Calculated properties

* gaseous AsBr2, name: arsenic dibromide: ωB97X-D3(BJ) As–Br distance (center to ligand) 2.301 Å, θ_Br-As-Br 100 °